DFT results

## rhombohedral B₄N₄H₃F₃ in R3
r2SCAN+rVV10 results
magnetic moment: 0.0 μB/atom

## tetragonal Na₂AgBi in P4/mmm
r2SCAN+rVV10, from the optical spectrum results
plasma energy of the free electrons: 6.42 eV

## orthorhombic Nb₂O₅ in Pmmn, no spin
r2SCAN+rVV10 results
theoretical least direct gap: 3.42 eV
observed: Nb2O5 (orthorhombic, Pbam): band gap 3.5 eV

## hexagonal NaZn₄Al in P6̄m2
DFT-r2SCAN results
phonon-limited resistivity at 300 K along the best direction: 12.46 μΩ cm
ratio of the highest to the lowest resistivity by direction: 1.78
phonon-limited resistivity at 77 K by Ziman's formula in r2SCAN: 3.41 μΩ cm
rise of the phonon-limited resistivity with temperature at 300 K in r2SCAN: 0.352 % per K
Drude lifetime of the electrons at 300 K in r2SCAN: 6.9 fs
plasma energy in r2SCAN: 6.35 eV

## triclinic Bi₂HgSnF₅ in P1̄
DFT-r2SCAN results
volume: 21 Å³/atom

## NaMn2SbS in P4mm
DFT-r2SCAN results
magnetic moment: 0.0 μB/atom

## rhombohedral TlCuSb₂Te₄ in R3m, temperature: 600
PET-OMat, anharmonic (SCPH), on a structure that the potential relaxed and DFT didn't results
lowest static frequency in the superlattice at 600 K by SCPH in a learned potential: 9 cm⁻¹
static frequency of the softest mode that doubles the cell at 600 K by SCPH in a learned potential: 9 cm⁻¹
static frequency of the lowest optical mode at Γ at 600 K by SCPH in a learned potential: 14 cm⁻¹
static frequency of the lowest optical mode at Γ, if it's polar, at 600 K by SCPH in a learned potential: 14 cm⁻¹
anharmonicity σ, with zero-point motion, at 600 K by SCPH in a learned potential: 0.51
volume at 600 K by SCPH in a learned potential: 33.33 Å³ per atom

## hexagonal VBe₄C₃ in P6₃/mmc
DFT-r2SCAN results
formation energy: -0.3 eV/atom